Calculated properties

PbZrO₃ (Pbam, orthorhombic) was studied in r2SCAN, where its energy separation between the two highest valence bands equals 0.00 eV.